Simulation summary

## CrGaP (space group P-62m)
DFT (PBE) results
total magnetic moment per atom: 0.25 μ_B/atom